CaIr2O6 in Pnma by DFT (r2SCAN) (remark: may be too low, without LO-TO splitting) → highest phonon frequency 687 cm-1
Bi2O3 in P-421c by DFT (r2SCAN) → highest phonon frequency 653 cm-1, highest longitudinal phonon frequency at gamma 646 cm-1, mean phonon frequency 253 cm-1, Debye temperature of the mean phonon frequency 486 K, widest phonon gap 11 cm-1, zero point energy 47.1 meV/atom [experiment: Bi2O3 (α, P21/c): Debye temperature = 316 K]
Sr6Ge5N2 in Pmmn by DFT (r2SCAN) → highest phonon frequency 649 cm-1, mean phonon frequency 168 cm-1, Debye temperature of the mean phonon frequency 323 K, widest phonon gap 204 cm-1, zero point energy 31.3 meV/atom, isochoric specific heat at 298 K 0.329 J/(g K)
Sc2RuSi2 in C2/m by DFT (r2SCAN) → highest phonon frequency 439 cm-1, mean phonon frequency 240 cm-1, Debye temperature of the mean phonon frequency 460 K, widest phonon gap 19 cm-1, zero point energy 44.6 meV/atom, isochoric specific heat at 298 K 0.446 J/(g K)
CaZn5 in P6/mmm by DFT (r2SCAN) → highest phonon frequency 254 cm-1, mean phonon frequency 138 cm-1, Debye temperature of the mean phonon frequency 265 K, widest phonon gap 0 cm-1, zero point energy 25.7 meV/atom, isochoric specific heat at 298 K 0.391 J/(g K)
Ba2LuRuO6 in Fm-3m by DFT (r2SCAN) → highest phonon frequency 763 cm-1, mean phonon frequency 292 cm-1, Debye temperature of the mean phonon frequency 560 K, widest phonon gap 102 cm-1, zero point energy 54.3 meV/atom, isochoric specific heat at 298 K 0.318 J/(g K)
LaAsS in Pnma by DFT (r2SCAN) (remark: may be too low, without LO-TO splitting) → highest phonon frequency 279 cm-1
Sr2MnTaO6 in P21/c by r2SCAN+U → highest phonon frequency 843 cm-1, mean phonon frequency 315 cm-1, Debye temperature of the mean phonon frequency 605 K, widest phonon gap 47 cm-1, zero point energy 58.6 meV/atom, isochoric specific heat at 298 K 0.395 J/(g K)
BiVO4 in Pnna by DFT (r2SCAN) → highest phonon frequency 924 cm-1
Ba2CrTaO6 in P63/mmc by r2SCAN+U → highest phonon frequency 837 cm-1, mean phonon frequency 321 cm-1, Debye temperature of the mean phonon frequency 617 K, widest phonon gap 56 cm-1, zero point energy 59.8 meV/atom, isochoric specific heat at 298 K 0.330 J/(g K)
Ge3Te2Se in P-3m1 by r2SCAN+rVV10 (remark: has imaginary modes; may be too low, without LO-TO splitting) → highest phonon frequency 190 cm-1
BiAsO3 in P21/c by r2SCAN+rVV10 → highest phonon frequency 752 cm-1, highest longitudinal phonon frequency at gamma 752 cm-1, mean phonon frequency 314 cm-1, Debye temperature of the mean phonon frequency 602 K, widest phonon gap 47 cm-1, zero point energy 58.4 meV/atom
chalcopyrite-type silver iron sulfide by DFT (r2SCAN) → highest phonon frequency 395 cm-1, highest longitudinal phonon frequency at gamma 395 cm-1, mean phonon frequency 190 cm-1, Debye temperature of the mean phonon frequency 365 K, widest phonon gap 33 cm-1, zero point energy 35.4 meV/atom
Ba2FeO3F in P4/nmm by r2SCAN+U → highest phonon frequency 628 cm-1, highest longitudinal phonon frequency at gamma 607 cm-1, mean phonon frequency 246 cm-1, Debye temperature of the mean phonon frequency 473 K, widest phonon gap 22 cm-1, zero point energy 45.8 meV/atom
natroxalate (sodium oxalate) by DFT (r2SCAN) → highest phonon frequency 1742 cm-1, highest longitudinal phonon frequency at gamma 1742 cm-1, mean phonon frequency 532 cm-1, Debye temperature of the mean phonon frequency 1020 K, widest phonon gap 450 cm-1, zero point energy 98.9 meV/atom
AlWO4 in Cmmm by r2SCAN+U → highest phonon frequency 886 cm-1, mean phonon frequency 430 cm-1, Debye temperature of the mean phonon frequency 824 K, widest phonon gap 0 cm-1, zero point energy 79.9 meV/atom, isochoric specific heat at 298 K 0.379 J/(g K)
C2H6NiO6 (nickel formate dihydrate) in P21/c by r2SCAN+U+rVV10 → highest phonon frequency 3492 cm-1, highest longitudinal phonon frequency at gamma 3492 cm-1, mean phonon frequency 998 cm-1, Debye temperature of the mean phonon frequency 1915 K, widest phonon gap 1333 cm-1, zero point energy 185.7 meV/atom
TlAgSnF6 in P312 by DFT (r2SCAN) (remark: has imaginary modes) → highest phonon frequency 570 cm-1, highest longitudinal phonon frequency at gamma 570 cm-1
Cu2As in P4/nmm by DFT (r2SCAN) → highest phonon frequency 238 cm-1, mean phonon frequency 133 cm-1, Debye temperature of the mean phonon frequency 256 K, widest phonon gap 0 cm-1, zero point energy 24.8 meV/atom, isochoric specific heat at 298 K 0.356 J/(g K)
BaLa2MnS5 in I4/mcm by DFT (r2SCAN) → highest phonon frequency 396 cm-1, highest longitudinal phonon frequency at gamma 395 cm-1, mean phonon frequency 165 cm-1, Debye temperature of the mean phonon frequency 316 K, widest phonon gap 75 cm-1, zero point energy 30.6 meV/atom
double perovskite Sr2SmSbO6 by DFT (r2SCAN) → highest phonon frequency 729 cm-1, mean phonon frequency 303 cm-1, Debye temperature of the mean phonon frequency 582 K, widest phonon gap 64 cm-1, zero point energy 56.4 meV/atom, isochoric specific heat at 298 K 0.373 J/(g K)
Li6ZnO4 in P42/nmc by DFT (r2SCAN) → highest phonon frequency 741 cm-1, highest longitudinal phonon frequency at gamma 741 cm-1, mean phonon frequency 410 cm-1, Debye temperature of the mean phonon frequency 787 K, widest phonon gap 0 cm-1, zero point energy 76.3 meV/atom
Na6CeO5 in I4mm by DFT (r2SCAN) → highest phonon frequency 605 cm-1, highest longitudinal phonon frequency at gamma 598 cm-1, mean phonon frequency 249 cm-1, Debye temperature of the mean phonon frequency 478 K, widest phonon gap 19 cm-1, zero point energy 46.3 meV/atom
BiGaO3 in R3c by DFT (r2SCAN) → highest phonon frequency 690 cm-1, mean phonon frequency 306 cm-1, Debye temperature of the mean phonon frequency 588 K, widest phonon gap 20 cm-1, zero point energy 57.0 meV/atom, isochoric specific heat at 298 K 0.310 J/(g K)